Crystal, Space group, System, Functional, Maximum host-atom displacement [Å]
GaAlPAs, R3m, "neutral P interstitial, 28-atom cell", r2SCAN, 0.919
AuAgTe4, P2/c, "neutral Te interstitial, 24-atom cell", r2SCAN, 2.782